Simulation summary

Y<sub>2</sub>Pt<sub>3</sub>CuGe<sub>4</sub> (P-4m2, no. 115), neutral yttrium monovacancy, simulation box of 30 atoms by hybrid DFT (HSE06) → density of states within about 0.4 eV of the Fermi level 0.365 states/eV per atom